Crystal  Case  Functional  Remark  Thermodynamic threshold (T = 0 K) [eV]
the gas-phase dissociative ionization e⁻ + PH2(SiMe3) → PH(SiMe3)⁺ (rearranged) + H + 2 e⁻  -  PBE0-D3(BJ)//ωB97X-D3(BJ)  not checked against measurements  10.47
the gas-phase dissociative ionization e⁻ + MoCl5(NH2) → MoCl4(NH2)⁺ + Cl + 2 e⁻  -  ωB97M-V//ωB97X-D3(BJ)  not checked against measurements  10.07
dissociative electron attachment to gas-phase GaCl$_{2}$(AsH$_{3}$) producing GaCl$_{2}$⁻ and AsH$_{3}$  -  PBE0-D3(BJ)//ωB97X-D3(BJ)  not checked against measurements  -2.57
the gas-phase ion-pair formation e⁻ + AlCl3(PMe3) → AlCl3⁻ + PMe3⁺ + e⁻  -  B2GP-PLYP-D3(BJ)//ωB97X-D3(BJ)  not checked against measurements  8.02
Cl⁻ formation from gaseous Hf(SiCl$_{3}$)Cl$_{3}$ by electron-induced ion-pair dissociation, leaving a rearranged Hf(SiCl$_{3}$)Cl$_{2}$⁺ fragment  -  B2GP-PLYP-D3(BJ)//ωB97X-D3(BJ)  not checked against measurements  7.90
dissociative electron attachment to gas-phase GeH$_{4}$ yielding H⁻ and GeH$_{3}$  -  r2SCAN-D4//ωB97X-D3(BJ)  not checked against measurements  2.80
polar dissociation of an isolated CF$_{3}$CH$_{2}$I molecule to CH$_{2}$ICF$_{2}$⁺ and F⁻ by electron impact  parent molecule: 1,1,1-trifluoro-2-iodoethane  PBE0-D3(BJ)//ωB97X-D3(BJ)  not checked against measurements  9.55
gas-phase dissociative ionization e⁻ + GeCl3(NMe2) → GeCl3⁺ + NMe2 + 2 e⁻  -  ωB97M-V//ωB97X-D3(BJ)  not checked against measurements  11.53
F-loss channel forming CF$_{2}$CF$_{2}$CFO⁻ in DEA to gaseous C$_{2}$F$_{5}$COF  parent molecule: pentafluoropropionyl fluoride  ωB97M-V//ωB97X-D3(BJ)  not checked against measurements  3.06
gas-phase EI fragmentation pathway SbH$_{2}$(SiH$_{3}$) + e⁻ → SbH(SiH$_{3}$) + H⁺ + 2e⁻  -  CCSD(T)//ωB97X-D3(BJ)  not checked against measurements  16.36
gas-phase dissociative ionization e⁻ + In(CH2tBu)Cl2 → InCl2⁺ + CH2tBu + 2 e⁻  -  ωB97M-V//ωB97X-D3(BJ)  not checked against measurements  10.79
gas-phase EI fragmentation pathway RhF(OH) + e⁻ → [RhF]⁺ + OH + 2e⁻  -  B2GP-PLYP-D3(BJ)//ωB97X-D3(BJ)  not checked against measurements  12.56
gas-phase EI fragmentation pathway IrF$_{2}$(NH$_{2}$) + e⁻ → IrF(NH$_{2}$) + F⁺ + 2e⁻  -  r2SCAN-D4//ωB97X-D3(BJ)  not checked against measurements; a ground state's spin is unsure  21.44
the gas-phase ion-pair formation e⁻ + BMe2(OtBu) → BMe2⁺ + OtBu⁻ + e⁻  -  PBE0-D3(BJ)//ωB97X-D3(BJ)  not checked against measurements  9.96
RuCl3⁺ + H + 2e⁻ channel in electron ionization of gaseous RuHCl3  -  r2SCAN-D4//ωB97X-D3(BJ)  not checked against measurements; a ground state's spin is unsure  11.56
the gas-phase dissociative ionization e⁻ + BH(NMe3) → B(NMe3) + H⁺ + 2 e⁻  -  ωB97M-V//ωB97X-D3(BJ)  not checked against measurements; a ground state's spin is unsure  17.15
gas-phase dissociative ionization e⁻ + Ti(OiPr) → Ti + OiPr⁺ (rearranged) + 2 e⁻  -  r2SCAN-D4//ωB97X-D3(BJ)  not checked against measurements; a ground state's spin is unsure  10.31
gas-phase ion-pair formation e⁻ + MoCl3(NCMe)2 → MoCl3(NCMe)⁻ + MeCN⁺ + e⁻  NCMe: acetonitrile  r2SCAN-D4//ωB97X-D3(BJ)  not checked against measurements  10.61
the gas-phase dissociative electron attachment e⁻ + SiCpCl → SiCp⁻ (rearranged) + Cl  -  B2GP-PLYP-D3(BJ)//ωB97X-D3(BJ)  not checked against measurements; a ground state's spin is unsure  3.91
gas-phase dissociative electron attachment e⁻ + Me2SO2 → CH3SO2⁻ + CH3  parent molecule: dimethyl sulfone  r2SCAN-D4//ωB97X-D3(BJ)  not checked against measurements  0.49
NH$_{2}$⁺ + CuCl + 2e⁻ fragmentation channel of gas-phase CuCl(NH$_{2}$) under electron impact  -  B2GP-PLYP-D3(BJ)//ωB97X-D3(BJ)  not checked against measurements; the double hybrid and the other functionals disagree  12.58
gas-phase electron-impact dissociative ionization e + MoCl$_{6}$ → MoCl$_{5}$⁺ + Cl + 2e  -  r2SCAN-D4//ωB97X-D3(BJ)  not checked against measurements  10.59
OH⁺ + SiCl(OH)$_{2}$ + 2e⁻ fragmentation channel of gas-phase SiCl(OH)$_{3}$ under electron impact  -  PBE0-D3(BJ)//ωB97X-D3(BJ)  not checked against measurements  18.47
dissociative electron attachment to gas-phase CF$_{2}$ClCF$_{2}$Cl giving CF$_{2}$ClCF$_{2}$⁻ (a weakly bound complex of fragments) + Cl  parent molecule: 1,2-dichlorotetrafluoroethane  ωB97M-V//ωB97X-D3(BJ)  not checked against measurements  1.14
the gas-phase dissociative ionization e⁻ + GeH(NH2)2 → GeH(NH2)⁺ + NH2 + 2 e⁻  -  CCSD(T)//ωB97X-D3(BJ)  not checked against measurements  10.58
polar dissociation of an isolated SrCl$_{2}$ molecule to SrCl⁺ and Cl⁻ by electron impact  -  CCSD(T)//ωB97X-D3(BJ)  not checked against measurements  6.91
dissociative electron attachment to gas-phase Fe(O$_{2}$CH)$_{2}$ producing Fe(O$_{2}$CH)⁻ and O$_{2}$CH  -  PBE0-D3(BJ)//ωB97X-D3(BJ)  not checked against measurements  3.80
gas-phase dissociative electron attachment e⁻ + SiMeF3 → SiMeF2⁻ + F  -  ωB97M-V//ωB97X-D3(BJ)  not checked against measurements  5.36
dissociative electron attachment to gas-phase SOF$_{4}$ yielding O⁻ and SF$_{4}$  -  B2GP-PLYP-D3(BJ)//ωB97X-D3(BJ)  not checked against measurements  2.19
gas-phase ion-pair formation e⁻ + Ga(OiPr) → Ga⁺ + OiPr⁻ + e⁻  -  B2GP-PLYP-D3(BJ)//ωB97X-D3(BJ)  not checked against measurements  8.42
the gas-phase dissociative electron attachment e⁻ + S(OH) → S⁻ + OH  -  B2GP-PLYP-D3(BJ)//ωB97X-D3(BJ)  not checked against measurements  1.18
the gas-phase dissociative electron attachment e⁻ + SnCl2(OMe2) → SnCl(OMe2) + Cl⁻  -  ωB97M-V//ωB97X-D3(BJ)  not checked against measurements  0.54